DFT results

GaKGeSe4 (I-4); HSE06; arithmetic mean of the Voigt and Reuss shear moduli 11.25 GPa; E_VRH 28.38 GPa; C11 41.67 GPa; C12 10.41 GPa; C13 13.41 GPa; C33 24.80 GPa
ordered Sn0.1Si0.4Ge0.5 (R3m); PET-MAD-S 1.6 (machine-learned potential); arithmetic mean of the Voigt and Reuss shear moduli 41.04 GPa; E_VRH 103.4 GPa; C11 131.2 GPa; C12 44.77 GPa; C13 36.74 GPa; C33 146.8 GPa